formula	symmetry	system	method	ΔE_sub [eV]
SnSiGe2	R3m, No. 160	Ga_Sn center, 1 in 7	rev-vdW-DF2	-0.3